At the r2SCAN+rVV10 level, PbN₃Br in No. 62 shows a V/N of 18.4 Å^3/atom.
According to r2SCAN+rVV10, from the Fermi surface, Mo₃Cs₂Te₃ in No. 187 has an average plasma frequency ωp of 1.96 eV.